Computed values

Compound, Symmetry, System, Functional, Remark, Result
WSi2, I4/mmm, Ge on Si's site, PBEsol on r²SCAN geometries, not checked against measurements; may not be converged with the cell's size, "Ge impurity formation energy, referenced to bulk Ge and bulk Si 0.76 eV"
IrSi, Pnma, Y on Si's site, RPBE on r²SCAN geometries, not checked against measurements, "Y impurity formation energy, referenced to bulk Y and bulk Si 1.65 eV"
cubic NiSi2 (nickel silicide), "Fm-3m, no. 225", Mn_Ni center, optB86b-vdW on r²SCAN geometries, not checked against measurements, "Mn impurity formation energy, referenced to bulk Mn and bulk Ni -0.36 eV"
hexagonal Hf, "P63/mmc, no. 194", Ag_i center, PBEsol on r²SCAN geometries, not checked against measurements, heat of solution of Ag from bulk silver 3.42 eV
hexagonal VN (vanadium nitride), "P-6m2, no. 187", Nb_i center, r²SCAN, not checked against measurements; it pushes an atom of V off its site, heat of solution of Nb from bulk niobium 9.89 eV
hexagonal NbN (niobium nitride), "P-6m2, no. 187", Ga_i center, r²SCAN, not checked against measurements, heat of solution of Ga from bulk gallium 9.61 eV
cubic RuSi (ruthenium silicide), "Pm-3m, no. 221", Li_Ru center, r²SCAN, not checked against measurements, "Li impurity formation energy, referenced to bulk Li and bulk Ru 1.79 eV"
Ta4N5, I4/m, "Y on Ta's site, rich limits set by the pure elements or spontaneous vacancies, ignoring other compounds", RPBE on r²SCAN geometries, not checked against measurements, dissolution energy of Y from bulk Y (Ta-rich) -0.33 eV; dissolution energy of Y from bulk Y (N-rich) -2.10 eV
ZrN, Fm-3m, "interstitial O, most stable site, O next to 4 Zr and 4 N, O taken from H2O with release of H2", r²SCAN, not checked against measurements, solution energy E_sol excluding zero-point energy 1.66 eV; dissolution energy including zero-point vibrational energy 1.48 eV
added Pt atom in a-Ta39Al14N47, -, "relaxed from the largest voids, mean over sites", PBEsol on r²SCAN geometries, "not checked against measurements; a learned potential made the glass; an estimate, as the glass settled further at some sites", insertion energy relative to bulk Pt -0.15 eV
W, Pm-3n, "Na on W's site, the lowest of the inequivalent sites", optB86b-vdW on r²SCAN geometries, not checked against measurements, heat of solution of Na from bulk sodium 4.17 eV
cubic Os-Al compound OsAl, "Pm-3m, no. 221", "Zn_Os center, rich limits set by the pure elements or spontaneous vacancies, ignoring other compounds", r²SCAN, not checked against measurements, dissolution energy of Zn from bulk Zn (Os-rich) 0.31 eV; dissolution energy of Zn from bulk Zn (Al-rich) -0.58 eV
Mo3Si, Pm-3n, "Y on Si's site, rich limits set by the pure elements or spontaneous vacancies, ignoring other compounds", r²SCAN, not checked against measurements, dissolution energy of Y from bulk Y (Mo-rich) 3.22 eV; dissolution energy of Y from bulk Y (Si-rich) 4.55 eV
Pd2Si, P-62m, "Ag on Pd's site, the lowest of the inequivalent sites", optB86b-vdW on r²SCAN geometries, not checked against measurements, "Ag impurity formation energy, referenced to bulk Ag and bulk Pd 0.96 eV"
orthorhombic ZrSi2 (zirconium silicide), "Cmcm, no. 63", Ti_i center, RPBE on r²SCAN geometries, not checked against measurements, heat of solution of Ti from bulk titanium 1.64 eV
extra Rh atom in OSG (SiCOH) with a CH3:Si ratio of 1:3, -, "charge 0, mean over cells' lowest sites", r²SCAN+rVV10 on r²SCAN geometries, not checked against measurements; the glass is a bond-switching model, insertion energy relative to bulk Rh 3.25 eV; solution energy relative to a free Rh atom -2.54 eV
hexagonal TaN (tantalum nitride), "P-62m, no. 189", "Be_N center, rich limits set by the pure elements or spontaneous vacancies, ignoring other compounds", r²SCAN, not checked against measurements; may not be converged with the cell's size, dissolution energy of Be from bulk Be (Ta-rich) 2.57 eV; dissolution energy of Be from bulk Be (N-rich) 5.27 eV
added Rh atom in a-Ga2O3, -, "charge 0, mean over cells' lowest sites", r²SCAN, not checked against measurements; a learned potential made the glass; charge or spin leaves the guest in some cells, insertion energy relative to bulk Rh 1.85 eV; solution energy relative to a free Rh atom -3.55 eV
tetragonal TiAlN2 (titanium aluminum nitride), "I41/amd, no. 141", "C bound to the Al vacancy, C next to 1 N, host N displaced off the lattice sites, including the vacancy's formation, C taken from diamond, removed Al referred to the pure element", r²SCAN+rVV10 on rescaled r²SCAN geometries, not checked against measurements; a site further from the vacancy may bind it more, solution energy E_sol excluding zero-point energy 5.88 eV
cubic Ni3Si (nickel silicide), "Pm-3m, no. 221", "W_Ni center, rich limits set by the pure elements or spontaneous vacancies, ignoring other compounds", r²SCAN, not checked against measurements, dissolution energy of W from bulk W (Ni-rich) 1.89 eV; dissolution energy of W from bulk W (Si-rich) 1.31 eV
Ni2Al3, P-3m1, "Mo on Al's site, the lowest of the inequivalent sites, rich limits set by the pure elements or spontaneous vacancies, ignoring other compounds", optB86b-vdW on r²SCAN geometries, not checked against measurements, dissolution energy of Mo from bulk Mo (Ni-rich) 1.36 eV; dissolution energy of Mo from bulk Mo (Al-rich) 2.38 eV
added Pt atom in a-Al2O3, -, "charge 0, mean over cells' lowest sites", r²SCAN+rVV10 on r²SCAN geometries, not checked against measurements; a learned potential made the glass, insertion energy relative to bulk Pt 2.47 eV; solution energy relative to a free Pt atom -3.64 eV
tetragonal IrO2 (iridium oxide), "P42/mnm, no. 136", "P bound to the Ir vacancy, P next to 6 O, including the vacancy's formation, P taken from P2 gas, removed Ir referred to the pure element", RPBE on rescaled r²SCAN geometries, not checked against measurements, solution energy E_sol excluding zero-point energy -2.05 eV; solution energy with zero-point vibrational energy (ZPVE) evaluated at the r2SCAN level -2.00 eV
orthorhombic MoN (molybdenum nitride), "Pnma, no. 62", Fe_Mo center, optB86b-vdW on r²SCAN geometries, "not checked against measurements; the perfect host can distort, which makes this less sure", "Fe impurity formation energy, referenced to bulk Fe and bulk Mo 1.17 eV"
hexagonal Ti5Si3 (titanium silicide), "P63/mcm, no. 193", "Hf_Si center, rich limits set by the pure elements or spontaneous vacancies, ignoring other compounds", optB86b-vdW on r²SCAN geometries, not checked against measurements, dissolution energy of Hf from bulk Hf (Ti-rich) 1.77 eV; dissolution energy of Hf from bulk Hf (Si-rich) 3.84 eV
orthorhombic TiSi2 (titanium silicide), "Cmcm, no. 63", Rh_i center, RPBE on r²SCAN geometries, not checked against measurements, heat of solution of Rh from bulk rhodium 0.30 eV
Ag atom dissolved interstitially in amorphous SiBCN with 8% H content, -, "charge -1, Fermi level at mid-gap, mean over cells' lowest sites", DD-PBE0 on r²SCAN geometries, not checked against measurements; the glass is a bond-switching model; the guest binds to a flaw of the glass in some cells, solution energy relative to a free Ag atom -1.40 eV
RhSi, Pnma, "Mo on Rh's site, rich limits set by the pure elements or spontaneous vacancies, ignoring other compounds", PBEsol on r²SCAN geometries, not checked against measurements, dissolution energy of Mo from bulk Mo (Rh-rich) 1.92 eV; dissolution energy of Mo from bulk Mo (Si-rich) 0.15 eV
hexagonal ZrB2 (zirconium boride), "P6/mmm, no. 191", "Pt_Zr center, rich limits set by the pure elements or spontaneous vacancies, ignoring other compounds", PBEsol on r²SCAN geometries, not checked against measurements; may not be converged with the cell's size, dissolution energy of Pt from bulk Pt (Zr-rich) 5.59 eV; dissolution energy of Pt from bulk Pt (B-rich) 2.34 eV
glassy SiO_x at x = 1.5 (Si44O66 structural model), -, "one N2 molecule, at one cell's lowest site, centred 3 Å from the nearest atom of the undisturbed glass, closest contact N to O 2.96 Å", PBE0-D3(BJ) on r²SCAN+rVV10 geometries, not checked against measurements; the glass is a bond-switching model; a lower site may be missing, "E_sol (vs. free gas, < 0 if bound) -0.27 eV"
cubic Ru-Al compound RuAl, "Pm-3m, no. 221", "I bound to the Ru vacancy, I next to 7 Ru and 7 Al, one Al atom moved from its own site to a site of Ru, including the vacancy's formation, I taken from I2 gas, removed Ru referred to the pure element", r²SCAN, not checked against measurements, solution energy E_sol excluding zero-point energy 3.89 eV; dissolution energy including zero-point vibrational energy 3.92 eV
MoP, P-6m2, Mg on Mo's site, optB86b-vdW on r²SCAN geometries, not checked against measurements, "Mg impurity formation energy, referenced to bulk Mg and bulk Mo 1.55 eV"